Simulation summary

Calculations on KBiSTe in R3m, rhombohedral with GW (G₀W₀@r2SCAN) yield a computed electronic band gap of 2.11 eV.